1. BaSiO3 in C2/c, temperature: 300: Boltzmann equation in the hybrid HSE06 average κL at 300 K (HSE06, BTE) 2.21 W/(m·K), HSE06-BTE phonon thermal conductivity at 300 K, minimised over all directions 1.94 W/(m·K), ratio of κL along the most conductive direction to that along the least conductive at 300 K (Boltzmann transport, HSE06) 1.38, average frequency-normalised phonon broadening at 300 K at the HSE06 level 2.5 %, wave-like tunneling fraction of κL at 300 K from the Boltzmann transport equation with HSE06 10.45 %